{"formula": "VMo2", "sg": "Cmcm", "xc": "r2SCAN", "density of states within about 0.2 eV of the Fermi level [states/eV per atom]": 0.539, "Drude plasma energy (mean over directions) [eV]": 7.047, "resistivity times mean free path, ρλ (mean over directions) [10⁻¹⁶ Ω m²]": 7.449}
{"formula": "RbNiSe2", "sg": "I-4m2", "xc": "rev-vdW-DF2+SOC", "density of states within about 0.2 eV of the Fermi level [states/eV per atom]": 0.740}
{"formula": "GeSiC", "sg": "P3m1", "xc": "LDA", "density of states within about 0.2 eV of the Fermi level [states/eV per atom]": 0.191}
{"formula": "Nb2RhSi2", "sg": "P4/mbm", "xc": "optB88-vdW", "density of states within about 0.2 eV of the Fermi level [states/eV per atom]": 0.661}
{"formula": "B2 RuAl", "case": "-0.75% biaxial strain in the (110) plane", "xc": "LDA", "density of states within about 0.2 eV of the Fermi level [states/eV per atom]": 0.746, "mean Fermi velocity [10⁵ m/s]": 5.858, "energy relative to the unstrained cell [meV/atom]": 2.167, "mean in-plane stress, positive in tension [GPa]": -3.454}
{"formula": "NbTiMo2", "sg": "Imm2", "case": "on the lattice of NbWMo2", "xc": "HSE06", "density of states within about 0.2 eV of the Fermi level [states/eV per atom]": 0.681, "mean Fermi velocity [10⁵ m/s]": 4.844}
{"formula": "MoCu2", "sg": "P4/mmm", "xc": "PBEsol", "density of states within about 0.2 eV of the Fermi level [states/eV per atom]": 0.861, "Drude plasma energy (mean over directions) [eV]": 6.588, "Drude plasma energy (in the basal plane) [eV]": 6.191, "Drude plasma energy (along c) [eV]": 7.317, "resistivity times mean free path, ρλ (mean over directions) [10⁻¹⁶ Ω m²]": 7.462, "resistivity times mean free path, ρλ (in the basal plane) [10⁻¹⁶ Ω m²]": 8.735}
{"formula": "ordered TiNiCuIn0.5Al0.5", "sg": "P-4m2", "xc": "BEEF-vdW", "density of states within about 0.2 eV of the Fermi level [states/eV per atom]": 0.550}
{"formula": "Cu2Al3", "sg": "P-3m1", "case": "+1% uniaxial strain along [11-20]", "xc": "PBEsol", "density of states within about 0.2 eV of the Fermi level [states/eV per atom]": 0.252, "energy relative to the unstrained cell [meV/atom]": 0.625, "uniaxial stress, positive in tension [GPa]": 1.337}
{"formula": "CaCu2InS4", "sg": "I-42m", "xc": "r2SCAN", "density of states within about 0.2 eV of the Fermi level [states/eV per atom]": 0.313}
{"formula": "Ti2Si", "sg": "P4/nmm", "xc": "r²SCAN+SOC", "density of states within about 0.2 eV of the Fermi level [states/eV per atom]": 0.873}
{"formula": "CaAgCuSi2", "sg": "I-4m2", "xc": "HSE06", "density of states within about 0.2 eV of the Fermi level [states/eV per atom]": 0.250}
{"formula": "TbRu2B2", "sg": "I4/mmm", "case": "-1.5% uniaxial strain along [110]", "xc": "HSEsol", "density of states within about 0.2 eV of the Fermi level [states/eV per atom]": 0.270, "spin polarisation near the Fermi level [%]": 8.90, "largest spin moment on one atom [μB]": 6.054}
{"formula": "CaFePtSi2", "sg": "I-4m2", "xc": "HSE12", "density of states within about 0.2 eV of the Fermi level [states/eV per atom]": 0.217}
{"formula": "MgYPt4", "sg": "F-43m", "case": "on the lattice of MgYNi4", "xc": "mBEEF", "density of states within about 0.2 eV of the Fermi level [states/eV per atom]": 0.410}
{"formula": "TaTiC2", "sg": "Pmmn", "xc": "r2SCAN", "density of states within about 0.2 eV of the Fermi level [states/eV per atom]": 0.267}
{"formula": "VTaCSe2", "sg": "P3m1", "case": "-0.75% biaxial strain in the (11-20) plane", "xc": "vdW-DF-C09", "density of states within about 0.2 eV of the Fermi level [states/eV per atom]": 0.220, "energy relative to the unstrained cell [meV/atom]": 1.150, "mean in-plane stress, positive in tension [GPa]": -1.560}
{"formula": "Pt2Ni2CuRu3", "sg": "Fmmm", "case": "-2% biaxial strain in the (001) plane", "xc": "r2SCAN", "density of states within about 0.2 eV of the Fermi level [states/eV per atom]": 1.328, "energy relative to the unstrained cell [meV/atom]": 10.55, "mean in-plane stress, positive in tension [GPa]": -7.039}
{"formula": "Sr2TiGaN", "sg": "P4/mmm", "xc": "r2SCAN", "density of states within about 0.2 eV of the Fermi level [states/eV per atom]": 0.316, "spin polarisation near the Fermi level [%]": 32.43, "largest spin moment on one atom [μB]": 0.765, "Drude plasma energy (mean over directions) [eV]": 2.797, "Drude plasma energy (in the basal plane) [eV]": 1.986, "Drude plasma energy (along c) [eV]": 3.946}
{"formula": "CrWN2", "sg": "Pmm2", "xc": "LDA", "density of states within about 0.2 eV of the Fermi level [states/eV per atom]": 0.608, "mean Fermi velocity [10⁵ m/s]": 3.442}
{"formula": "TiPtGe", "sg": "P-6m2", "xc": "TPSS", "density of states within about 0.2 eV of the Fermi level [states/eV per atom]": 0.472, "mean Fermi velocity [10⁵ m/s]": 2.945}
{"formula": "MoNi3", "sg": "Pmmm", "xc": "HSE06", "density of states within about 0.2 eV of the Fermi level [states/eV per atom]": 0.536, "mean Fermi velocity [10⁵ m/s]": 5.026}
{"formula": "TiCuRhGa", "sg": "F-43m", "xc": "LDA", "density of states within about 0.2 eV of the Fermi level [states/eV per atom]": 0.815, "mean Fermi velocity [10⁵ m/s]": 2.801}
{"formula": "ordered ZrS0.5Se0.5Te", "sg": "P3m1", "case": "+1.6% uniaxial strain along [11-20], other dimensions held", "xc": "r²SCAN+D3(BJ)", "density of states within about 0.2 eV of the Fermi level [states/eV per atom]": 0.373, "energy relative to the unstrained cell [meV/atom]": 2.115, "uniaxial stress, positive in tension [GPa]": 1.585}